Simulation summary

CH3 adsorbed on Co/Si-terminated CoSi(100) precovered with 1.3 iPr-amd per nm², 1.56 nm² cell, iPr-amd: N,N'-diisopropylacetamidinate | RPBE//rev-vdW-DF2 (remark: the same calculation in rev-vdW-DF2 missed its lab check on clean surfaces; the clean surface's cell may differ in width) | change in adsorption energy relative to the clean surface (positive = weaker binding): 0.31 eV